Simulation summary

crystal, space group, system, theory, remark, result
AlBa4Si3, No. 25, (010) surface plane, r²SCAN, "on the BaSi side of (010), N next to Ba, H to Ba and Si", barrier to splitting adsorbed NH3 in r2SCAN 0.69 eV; transition-state energy for splitting NH3 in r2SCAN -0.126 eV
Tb2PbTe, R-3m, -, r²SCAN, -, bulk modulus 56 GPa
Bi2OS2, No. 129, -, r2SCAN+rVV10, -, step in the vacuum level across a free layer 0.00 eV
B3CrMn, No. 63, -, r²SCAN, -, density 5.78 g/cm³; energy above competing phases -4 meV/atom; cohesive energy 5.46 eV/atom; states at Fermi level 0.34 per eV per atom
Cr3FeMn2O8, No. 166, element: Cr, PBEsol+U+V (U and V by linear response), -, largest moment of an atom by PBEsol+U+V 4.03 μB
Cu2HgSe2SnTe2, No. 5, -, "the study of doping limits (r2SCAN+rVV10, against HSE06's band edges)", -, n-type doping limit below the conduction-band bottom -0.018 eV; p-type doping limit above the valence-band top -0.05 eV
Au2BaBi4, No. 136, -, r2SCAN+rVV10, -, shear modulus 14 GPa; Young's modulus 40 GPa
Cu3Au-type NiPt3, -, (111) surface plane, r²SCAN, -, work function 5.28 eV